Calculated properties

| Formula | Symmetry | System | Theory | Remark | Result |
|---|---|---|---|---|---|
| CdHgZn5O7 | R3m | - | hybrid DFT (HSE06) | - | calculated bandgap 0.94 eV |
| tetragonal lanthanum orthovanadate | I41/amd | - | vdW-DF2 | - | formation enthalpy -3.45 eV per atom |
| Ta2V2CN | Imm2 | - | hybrid DFT (HSE06) | doubtful: it includes the strain energy of another functional's geometry | formation enthalpy -0.64 eV per atom |
| BaSrSTe | R3m | - | PET-MAD-S 1.6 (machine-learned potential) | - | V/N 35.0 Å3/atom |
| MoRu2Ni | P4/mmm | - | MACE-MPA-0 (machine-learned potential) | - | Hill shear modulus 127.9 GPa; Hill-averaged Young's modulus 334.3 GPa; stiffness matrix element C11 434.0 GPa; stiffness matrix element C12 209.6 GPa; stiffness matrix element C13 233.3 GPa; stiffness matrix element C33 376.4 GPa |
| InAl3SbAs3 | P3m1 | biaxial ε∥ = -1.5%, (10-10) plane | DFT (PBEsol) | - | E_strained − E_unstrained 4.525 meV/atom; average in-plane stress (tensile positive) -1.907 GPa |
| Mo8CrW | P-1 | - | optB88-vdW | - | DOS near EF (about ±0.4 eV) 0.727 states/eV per atom |
| SnPb3SSe3 | R3m | - | DFT (LDA) | doubtful: it includes the strain energy of another functional's geometry | formation enthalpy -0.54 eV per atom |
| LaAuZn2Sn | I4mm | - | r2SCAN+SOC | - | DOS near EF (about ±0.2 eV) 0.387 states/eV per atom |
| Ta4CuGa | I422 | - | PET-OMat-S (machine-learned potential) | - | Hill shear modulus 92.21 GPa; Hill-averaged Young's modulus 237.9 GPa; stiffness matrix element C11 300.5 GPa; stiffness matrix element C12 155.1 GPa; stiffness matrix element C13 122.6 GPa; stiffness matrix element C33 297.5 GPa |
| Ca2SiAl | Cmcm | - | DFT (r2SCAN) | - | formation enthalpy -0.40 eV per atom |
| Pb2CdSnTe4 | R3m | - | DFT (PBEsol) | - | formation enthalpy -0.32 eV per atom |